DFT results

At the r²SCAN+rVV10 level, the CaZn2Ge2(114) surface (I4/mmm) shows a work function of 3.96 eV.
At the r²SCAN+rVV10 level, the YTe2(110) surface (P4/nmm) shows a work function of 4.37 eV.
At the r²SCAN level, TmTaSi (P4/nmm) shows a shear modulus of 62 GPa and a Young's modulus of 158 GPa.
According to r²SCAN+rVV10, from the optical spectrum, CaNiIn2 (Cmcm) has a plasma energy of the free electrons of 4.68 eV.
According to r²SCAN, the (331) surface of C (Fd-3m) has a surface energy of 5.20 J/m². As measured, C (diamond, Fd-3m) has a surface energy of 5 J/m² (freshly cleaved, rounded value).
According to r²SCAN+rVV10, Zn2Ge2AsP3 (C2) has a magnetic moment of 0.00 μB per atom.
At the r²SCAN+rVV10 level, Cu2HgGeTe3S (Cm) shows a volume of 25.9 Å³ per atom.
According to r²SCAN+rVV10, chalcopyrite LiGaTe2 (I-42d) has a density of 4.67 g/cm³, an energy above competing phases of -20 meV/atom and a cohesive energy of 3.13 eV/atom.
According to r²SCAN+rVV10, the TlIn2GaTe4(010) surface (I222) has an ionization energy of 5.27 eV.
According to r²SCAN, the TlHfTe2(10-13) surface (P-3m1) has a work function of 3.63 eV.
According to r²SCAN, Fe2Co3Ge (P-3m1) has a density of 8.64 g/cm³, an energy above competing phases of 2 meV/atom, a cohesive energy of 4.77 eV/atom and a states at Fermi level of 0.21 per eV per atom.
According to r²SCAN+rVV10, tetragonal tin monophosphide has a volume of 22.1 Å³ per atom.
According to PBEsol, V2Si (Pnma) has a volume of 13.0 Å³ per atom.
According to r²SCAN+rVV10, Sr5As2P6 (C2/m) (temperature: 300) has a lattice thermal conductivity along c at 300 K by the Boltzmann equation in r2SCAN of 3.90 W/(m K).
According to r²SCAN+DMFT at 600 K with J = 1.3 eV and a fixed double counting, Y2Fe3Al (R-3m) (j: 1.3, double counting: fixed, bands: r2scan, kelvin: 600) has a resistivity's change with a tenth of the assumed scattering rate of 8 %, a paramagnet's power factor at 600 K by DMFT of 0.2 μW/(cm K²) and a paramagnet's electronic thermal conductivity at 600 K by DMFT of 10.8 W/(m K).
At the r²SCAN+U level, Ca2Cu3O5 (Cmmm) shows a computed Kane energy of the transition across the least direct gap of 0.18 eV, a computed height of the onset of absorption above the band gap of 0.48 eV, a birefringence at 589 nm of 3.320 and a refractive index at 589 nm of 3.73.
At the HSE06 level, TlCuTiSe3 (P2_1/m) shows a computed band gap of 0.93 eV.
According to r²SCAN+U, Co3(P2O7)2 (P2_1/c) has a magnetic moment of 0.00 μB per atom.
At the r²SCAN+rVV10 level, Tl4MgI6 (Im-3m) shows a shear modulus of 8 GPa and a Young's modulus of 20 GPa.
According to r²SCAN, Ho4CdS7 (Cm) has a volume of 22.2 Å³ per atom.
According to G₀W₀@PBEsol, Ti3Co4Zn (R-3m) (start: PBEsol) has a lifetime of electrons at 2 eV by G0W0 from PBEsol of 5.0 fs, an inelastic mean free path of electrons at 2 eV by G0W0 from PBEsol of 0.9 nm, a lifetime of holes at 2 eV by G0W0 from PBEsol of 4.3 fs, an inelastic mean free path of holes at 2 eV by G0W0 from PBEsol of 0.53 nm and an inelastic mean free path of electrons at 5 eV by G0W0 from PBEsol of 0.9 nm.
According to Boltzmann equation in r²SCAN+rVV10, MgHg2CdS4 (I-42m) has a share of the lattice thermal conductivity that is tunnelling between modes at 300 K by the Boltzmann equation in r2SCAN of 13.57 %, a ratio of the best direction's lattice thermal conductivity to the worst's at 300 K by the Boltzmann equation in r2SCAN of 1.87, a lattice thermal conductivity in its worst direction at 300 K by the Boltzmann equation in r2SCAN of 0.59 W/(m K), a mean width of the phonons, as a share of their frequency, at 300 K by the Boltzmann equation in r2SCAN of 3.78 % and a mean lattice thermal conductivity in r2SCAN with dispersion forces at 300 K of 0.933 W/(m K).
According to HSE06, ZnBeTe2 (I-42d) has a computed least direct gap of 2.85 eV, a density of 5.38 g/cm³ and an energy above competing phases of 11 meV/atom.
According to r²SCAN, BaB2Se6 (Cmce) has a density of 4.55 g/cm³, an energy above competing phases of 4 meV/atom and a cohesive energy of 3.98 eV/atom.